ordered Mg₀.₇₅Zn₀.₂₅O in Cm, fluorine substituting for oxygen (FO), site 2a at 0.3 0 0.3; r2SCAN with HSE06 band edges; (+/0) thermodynamic transition level above the valence band edge 4.21 eV; (+/0) thermodynamic transition level below the conduction band edge 0.11 eV